Computed values

## WO3 (P21/c, #14), interstitial nickel atom (Ni_i), in the growth that favours it most, with chemical potentials relative to the elements of -0.46 eV for Ni
r2SCAN with HSE06 band edges results
remark: a lower state may be missing; not checked against measurements
formation energy with Fermi level at valence band top (charge +4): -6.76 eV
formation energy with Fermi level at valence band top (charge +3): -6.02 eV
formation energy with Fermi level at valence band top (charge +2): -4.52 eV
formation energy with Fermi level in mid gap: -1.42 eV

## Ge4Se3S (P-1, #2), iridium substituting for germanium (IrGe), an ordered alloy, on the 2i site with 1 S + 2 Se neighbours at a mean 2.53 Å, in the growth that favours it most, with chemical potentials relative to the elements of -1.48 eV for Ir and 0 eV for Ge
r2SCAN+rVV10 with HSE06 band edges results
remark: not checked against measurements
formation energy with Fermi level at valence band top (charge +1): 1.94 eV
formation energy with Fermi level at valence band top (charge 0): 2.50 eV
formation energy with Fermi level at valence band top (charge -1): 3.23 eV
formation energy with Fermi level at valence band top (charge -2): 4.28 eV
formation energy with Fermi level at valence band top (charge -3): 5.43 eV
formation energy with Fermi level in mid gap: 2.50 eV

## rhombohedral perovskite LaAlO3, interstitial arsenic atom (As_i), in the growth that favours it most, with chemical potentials relative to the elements of 0 eV for As
r2SCAN with HSE06 band edges results
remark: a lower state may be missing; the guest may have taken a host atom's site; an unsure finite-size correction; not checked against measurements
formation energy with Fermi level at valence band top (charge +5): -2.09 eV

## Al4Sb3As (P-43m, #215), selenium substituting for arsenic (SeAs), an ordered alloy, in the growth that favours it most, with chemical potentials relative to the elements of -1.65 eV for Se and -1.22 eV for As
r2SCAN+rVV10 with HSE06 band edges + a hydrogenic model with r2SCAN's band mass results
remark: not checked against measurements
formation energy with Fermi level at valence band top (charge 0): 0.99 eV

## Si2CN4 (Aea2, #41), zinc substituting for silicon (ZnSi), with chemical potentials relative to the elements of -0.88 eV for Zn and -2.98 eV for Si
r2SCAN with HSE06 band edges + a polaron self-interaction correction results
remark: the host itself is unstable; the chemical potentials are unsure; not checked against measurements
formation energy with Fermi level at valence band top (charge -1): 5.05 eV

## MgZn3Se4 (P-43m, #215), bromine substituting for selenium (BrSe), an ordered alloy, in the growth that favours it most, with chemical potentials relative to the elements of -1.95 eV for Br and -1.7 eV for Se
r2SCAN with HSE06 band edges + a hydrogenic model with r2SCAN's band mass results
remark: not checked against measurements
formation energy with Fermi level at valence band top (charge 0): 1.63 eV

## ferroelectric LiTaO3 (R3c, #161), iron substituting for tantalum (FeTa), with the pure elements as reservoirs
HSE06 results
remark: an unsure finite-size correction; a hybrid suits this metal reservoir poorly; not checked against measurements
formation energy with Fermi level at valence band top (charge +5): 4.10 eV

## zircon (ZrSiO4), interstitial arsenic atom (As_i), in the growth that favours it most, with chemical potentials relative to the elements of 0 eV for As
r2SCAN with HSE06 band edges results
remark: a lower state may be missing; not checked against measurements
formation energy with Fermi level at valence band top (charge -4): 29.00 eV